## non-crystalline Ga2O3, Ga atom (bonded to 5 O; 3.69 Å from the defect) at interstitial H (charge -1; as H on metal; nearest metals Ga at 1.6 Å, Ga at 2.8 Å, Ga at 2.9 Å, Ga at 3.0 Å and Ga at 3.2 Å)
DFT (r2SCAN) results
remark: not checked against measurements; a learned potential made the glass; usually not the lowest form at this charge; without the cell's charged background, about 0.2 eV higher per unit of positive charge; with the core hole its sign may differ
initial-state Ga 1s binding-energy shift (relative to its element's mean in the defect-free film): 0.01 eV
initial-state Ga 1s binding-energy shift (relative to the same atom without the defect): -0.02 eV

## (10-10)-oriented wurtzite ZnO with 8.9 HBr/nm² adsorbed on a previously adsorbate-free surface, periodic surface cell, 1.34 nm² in area
r2SCAN+rVV10 results
remark: a rebuilt layer, which a real surface needn't reach
number of broken back bonds in the cell: 12